Calculated properties

| Crystal | Symmetry | Functional | Theoretical excess of the least direct gap over the band gap in mBJ [eV] |
|---|---|---|---|
| CsSbS2 | No. 15 | mBJ | 0.00 |